Calculated properties

Task: estimate the DFT (PBEsol) result for the band of the symmetric Ge-H stretch of GeH3 bonded to Ge (one mode per cell) at the reacting site after the step GeH4(g) → GeH3* + H* (at the two atoms of one dimer (bare Si and bare Ge)) on H/Si(001)-(2×1) (fully covered apart from the reacting sites) (cell area 2.4 nm²) (remark: not checked against measurements; the product may have lower forms; rough, from few k-points).
Answer: absolute IR intensity A per cell (E ∥ surface, both directions summed) 59 km/mol

Q: What does rev-vdW-DF2 give for the band of the bend of CH bonded to two C and Hf (the 6th highest in wavenumber of 6 such; 3 modes per cell) at the reacting site after the step O-H* + HfCp(NMe2)3 → O-Hf(C5H5)(NMe2)2* + HNMe2 on Q³ α-cristobalite SiO₂(101) surface (4.9 SiOH nm⁻²) (cell area 1.6 nm²) (remark: not checked against measurements; the product may have lower forms)?
A: The per-cell infrared absorption intensity for light polarized normal to the surface is 40 km/mol.